Na$_4$MoO$_8$S in F222, No. 22 by r2SCAN meta-GGA → net magnetization 0.00 Bohr magnetons per atom
BiRbO$_2$ in R$\bar{3}$m, No. 166 by r2SCAN+rVV10 → net magnetization 0.00 Bohr magnetons per atom
VMn2Sb3 in R-3c by r2SCAN meta-GGA → net magnetization 1.63 Bohr magnetons per atom
AlNaS$_2$ in R$\bar{3}$m, No. 166 by HSEsol → net magnetization 0.00 Bohr magnetons per atom
fluorite-type MgH$_2$ by r2SCAN meta-GGA → net magnetization 0.00 Bohr magnetons per atom
CaHBO$_3$ in P2$_1$, No. 4 by r2SCAN+rVV10 → net magnetization 0.00 Bohr magnetons per atom
Sn$_2$HfBa$_3$O$_9$ in P$\bar{3}$m1, No. 164 by r2SCAN meta-GGA → net magnetization 0.00 Bohr magnetons per atom
NiVGe in Pnma, No. 62 by DFT (PBE) → net magnetization 0.00 Bohr magnetons per atom